OH-terminated amorphous SiO₂ (4.1 OH nm⁻²), reaction O-H* + LaCp3 → O-La(C5H5)2* + CpH (LaCp3 = tris(cyclopentadienyl)lanthanum), 1.45 nm² cell by ωB97M-V//r2SCAN+rVV10 (remark: r2SCAN+rVV10 missed its lab check on barriers; one patch of a glass that a learned potential made; the slab has a lower form) → activation energy from the adsorbed state 0.79 eV, ETS relative to the separated reactants -0.80 eV
otherwise H-terminated Si(001)-(2×1), reaction GeH3* + H* → GeH2* + H2(g) (elimination from an adsorbed fragment; the group's H leaves with the other site's H, and its Ge atom bonds to that site) at the two atoms of one dimer (Si-GeH3 and Si-H), 2.36 nm² cell by RPBE//r2SCAN+rVV10 (remark: not checked against measurements; a lower path may exist; the saddle may be that of another motion) → activation energy barrier (Ea) 2.45 eV, Ea,rev (from adsorbed products) 1.27 eV